DFT results

According to r2SCAN+rVV10 shifted to the HSE06 gap, monoclinic C<sub>10</sub>H<sub>12</sub>CuN<sub>8</sub>S<sub>2</sub> (P2<sub>1</sub>/c) has an index of refraction at 589 nm for light polarized 51° from the c-axis of 1.65, a n (E ∥ b, λ = 589 nm) of 1.74 and a refractive index at 589 nm for light polarized at 33° to a of 2.00.

At the r2SCAN+rVV10 shifted to the HSE06 gap level, Bi2IrSe4Cl (C2/m) shows an index of refraction at 589 nm for light polarized 43° from the c-axis of 3.98, a refractive index at 589 nm for light polarized at 18° to a of 4.34 and a n (E ∥ b, λ = 589 nm) of 5.20.

According to r2SCAN shifted to the HSE06 gap, trigonal TiNpBaO<sub>6</sub> (P-31c) has a refractive index at 589 nm (E ⊥ c) of 2.15 and an index of refraction along c at a wavelength of 589 nm of 1.94.

At the r2SCAN shifted to the HSE06 gap level, Rb2CdP2O7 (P21/c) shows an index of refraction at 589 nm for light polarized 6° from the c-axis of 1.56, a n (E ∥ b, λ = 589 nm) of 1.56 and an index of refraction at 589 nm approximately perpendicular to the bc-plane of 1.57.

At the r2SCAN+rVV10 shifted to the HSE06 gap level, orthorhombic Sc<sub>2</sub>BaSe<sub>4</sub> (Pnma) shows an a-axis refractive index at 589 nm of 2.93, a n (E ∥ b, λ = 589 nm) of 3.05 and an index of refraction along c at a wavelength of 589 nm of 3.01.

According to r2SCAN shifted to the HSE06 gap, tetragonal InGeSbO<sub>6</sub> (P4<sub>2</sub>nm) has a refractive index at 589 nm (E ⊥ c) of 1.97 and an index of refraction along c at a wavelength of 589 nm of 2.04.

According to r2SCAN shifted to the HSE06 gap, triclinic V<sub>2</sub>Bi<sub>4</sub>O<sub>11</sub> (P-1) has a refractive index at 589 nm in a direction 45° from the b axis of 2.38, a refractive index at 589 nm for light polarized at 39° to a of 2.45 and an index of refraction at 589 nm for light polarized 11° from the c-axis of 2.48.

At the r2SCAN+U shifted to the HSE06 gap level, triclinic VNb<sub>4</sub>O<sub>12</sub> (P1) shows an index of refraction along c at a wavelength of 589 nm of 2.23, a refractive index at 589 nm in a direction 29° from the b axis of 2.29 and a refractive index at 589 nm for light polarized at 28° to a of 2.36.

According to r2SCAN shifted to the HSE06 gap, MgSe2 (R-3m) has a refractive index at 589 nm (E ⊥ c) of 2.01 and an index of refraction along c at a wavelength of 589 nm of 3.69.

According to r2SCAN+U shifted to the HSE06 gap, orthorhombic Co<sub>2</sub>BiAgF<sub>8</sub> (Cmmm) has an a-axis refractive index at 589 nm of 1.66, a n (E ∥ b, λ = 589 nm) of 1.69 and an index of refraction along c at a wavelength of 589 nm of 1.72.

At the r2SCAN+rVV10 shifted to the HSE06 gap level, orthorhombic ZrBa<sub>2</sub>S<sub>4</sub> (Pnma) shows an a-axis refractive index at 589 nm of 2.45, a n (E ∥ b, λ = 589 nm) of 2.40 and an index of refraction along c at a wavelength of 589 nm of 2.34.

At the r2SCAN shifted to the HSE06 gap level, rhombohedral RaMgC<sub>2</sub>O<sub>6</sub> (R-3m) shows a refractive index at 589 nm (E ⊥ c) of 1.72 and an index of refraction along c at a wavelength of 589 nm of 1.56.

According to r2SCAN+rVV10 shifted to the HSE06 gap, orthorhombic Au<sub>2</sub>SiS<sub>3</sub> (Pnnm) has an a-axis refractive index at 589 nm of 2.79, a n (E ∥ b, λ = 589 nm) of 2.73 and an index of refraction along c at a wavelength of 589 nm of 2.64.

At the r2SCAN+rVV10 shifted to the HSE06 gap level, triclinic C<sub>17</sub>H<sub>15</sub>ClO (P-1) shows a refractive index at 589 nm nearly normal to the ac plane of 1.60, a refractive index at 589 nm for light polarized at 18° to a of 1.93 and an index of refraction at 589 nm for light polarized 28° from the c-axis of 2.43.

According to r2SCAN shifted to the HSE06 gap, praseodymium indate perovskite has an a-axis refractive index at 589 nm of 2.09, a n (E ∥ b, λ = 589 nm) of 2.05 and an index of refraction along c at a wavelength of 589 nm of 2.10.

At the r2SCAN shifted to the HSE06 gap with spin–orbit coupling level, monoclinic GaBiTe (Cm) shows a n (E ∥ b, λ = 589 nm) of 3.72, an index of refraction at 589 nm for light polarized 29° from the c-axis of 3.77 and a refractive index at 589 nm for light polarized at 55° to a of 3.86.